First-principles data

Calculations on the (010) surface of Sc2In3AlN6 (space group C2/m) (9.6 Å film) with PET-OMAD-S (machine-learned potential) yield a surface formation energy of 1.84 J m⁻².
Calculations on Cr3S4 (space group C2/m) with GGA-PBEsol (remark: not the ground state) yield a minimum nearest-neighbour distance of 2.307 Å.
Calculations on the (010) surface of SbPO4 (space group P21/m) (7.3 Å film) with PBE+D3 (remark: doubtful: it includes the strain energy of another functional's geometry) yield a surface formation energy of 0.37 J m⁻².
With GGA-PBEsol, we obtain for Al substituting for Zn (site 1 of 2) in CuZn2GaSe4 (space group R3m) (under +1% of biaxial strain in the (0001) plane (on the ordered crystal's own axes), 25% Al) an electronic DOS in a window of about ±0.4 eV centered on the Fermi energy of 0.302 states/eV per atom.
Calculations on a two-dimensional (2D) nanosheet of monoclinic GaIn3SSe3 (space group Pm) (1 layer) with PBE+D3(BJ) yield a me* of 0.19 m_0.
Calculations on neutral gallium on the arsenic site (Ga_As) in rhombohedral AsBGaP (space group R3m) (28-atom cell) with LDA yield an electronic DOS in a window of about ±0.4 eV centered on the Fermi energy of 0.169 states/eV per atom.
With GGA-PBE, we obtain for RuAg (space group R-3m) an electronic DOS in a window of about ±0.4 eV centered on the Fermi energy of 1.255 states/eV per atom.
Calculations on the neutral lanthanum vacancy (V_La) in trigonal Au5La2Pd5 (space group P-3m1) (36-atom cell) with r²SCAN yield an electronic DOS in a window of about ±0.4 eV centered on the Fermi energy of 0.391 states/eV per atom.